Simulation summary

Q: What does PBEsol give for silica (100) (P21) (thickness t = 13.1 Å)?
A: The conduction band minimum below the vacuum level is 4.86 eV.
Measurements on SiO2 (amorphous) find an electron affinity of 0.9 eV (298 K).

Q: What does LDA give for PbCdTe2 (11-20) (R-3m) (thickness t = 6.5 Å)?
A: The conduction band minimum below the vacuum level is 4.75 eV.

Task: estimate the r2SCAN result for sodium selenate (010) (Fddd) (thickness t = 7.8 Å).
Answer: conduction band minimum below the vacuum level 3.11 eV

Q: What does r2SCAN give for Pb2SSe (11-20) (R-3m) (thickness t = 8.6 Å)?
A: The conduction band minimum below the vacuum level is 3.26 eV.

Q: What does PBE0@PBE give for the (11-20) surface of CdZnSSe (P3m1) (4.1 Å film)?
A: The conduction band minimum below the vacuum level is 3.07 eV.

Q: What does r2SCAN give for hafnium titanate (001) (C2/m) (thickness t = 6.5 Å)?
A: The conduction band minimum below the vacuum level is 3.23 eV.

Task: estimate the HSE06 result for wurtzite copper iodide (10-10) (thickness t = 14.9 Å).
Answer: conduction band minimum below the vacuum level 2.88 eV
Experiment gives CuI (F-43m) an electron affinity of 3 eV.

Q: What does HSE06@PBE give for the (100) surface of NaGeNO (Pca21) (14.0 Å film)?
A: The conduction band minimum below the vacuum level is 2.84 eV.

Q: What does PBE+D3(BJ) give for the (11-20) surface of GaAl2PAs2 (P3m1) (5.9 Å film)?
A: The conduction band minimum below the vacuum level is 5.02 eV.

Q: What does PBEsol give for a free-standing 2D crystal of PtSTe (remark: doubtful)?
A: The conduction band minimum below the vacuum level is 3.80 eV.

Q: What does PBE+D3(BJ) give for a free-standing 2D crystal of W2S3Se (Pmc21) (layer number N = 1) (remark: doubtful)?
A: The conduction band minimum below the vacuum level is 3.90 eV.

Task: estimate the PBEsol result for the (010) surface of Ta2O5 (Cmmm) (6.5 Å film).
Answer: conduction band minimum below the vacuum level 3.73 eV
In the lab, Ta2O5 (phase not stated) shows an electron affinity of 3.3 eV.

Q: What does PBE give for the (010) surface of Ba3P4 (Fdd2) (18.3 Å film)?
A: The conduction band minimum below the vacuum level is 2.39 eV.

Task: estimate the LDA result for the (001) surface of MgGeO3 (C2/m) (11.8 Å film).
Answer: conduction band minimum below the vacuum level 4.92 eV

Task: estimate the r²SCAN+D3(BJ) result for a free-standing 2D crystal of cadmium iodide.
Answer: conduction band minimum below the vacuum level 3.83 eV

Task: estimate the PW91 result for silver indium telluride (11-20) (R3m) (thickness t = 4.4 Å).
Answer: conduction band minimum below the vacuum level 3.91 eV